Simulation summary

| Formula | Space group | Case | Method | Valence band maximum below the vacuum level [eV] |
|---|---|---|---|---|
| triclinic NaCuZr₂F₁₁(010) | P1̄ | outermost layer F, subsurface NaF and F, from the bulk band edges | hybrid DFT (HSE06) | 8.47 |
| melilite-type Ba₂CoGe₂O₇(110) | - | outermost layer Ba, subsurface 2 O, from the bulk band edges | hybrid DFT (HSE06) | 4.41 |
| monoclinic ordered MgSiAs₀.₅P₁.₅(100) | C2 | outermost layer a half layer of AsP, subsurface MgSi, from the bulk band edges | hybrid DFT (HSE06) | 6.05 |
| rock salt strontium monoselenide(110) | Fm3̄m | outermost layer a half layer of SrSe, subsurface SrSe, from the bulk band edges | r2SCAN+rVV10 | 4.83 |